{"formula": "amorphous Al2O3 with 7.2 F atoms/nm²", "case": "surface Al atom (bonded to F and 4 O, and to C of the adsorbate; 1.7 Å below the adsorbate-free surface's top heavy atom) beside intact adsorbed Pt(MeCp)Me3, surface concentration Γ = 0.90 nm⁻²", "xc": "r²SCAN on r²SCAN+rVV10 geometries", "remark": "one small patch, and a learned potential made the glass; the surface is metastable, as it has a lower form", "ground-state q_Bader(Al) [e]": 2.50, "Bader charge on Al in the core-hole state, including the charge of the hole [e]": 2.76}
{"formula": "bare AlN(10-10)", "case": "surface Al atom (bonded to 3 N, and to C of the adsorbate; level with the adsorbate-free surface's top heavy atom; one of 2 alike) beside adsorbed HfCp(NMe2)3 (with a ligand detached from its metal), coverage 0.59 per nm²", "xc": "r²SCAN on r²SCAN+rVV10 geometries", "remark": "partly dissociated, with a bond stretched by over 18%; at best metastable, as a reacted form is lower", "ground-state q_Bader(Al) [e]": 2.37, "Bader charge on Al in the core-hole state, including the charge of the hole [e]": 2.53}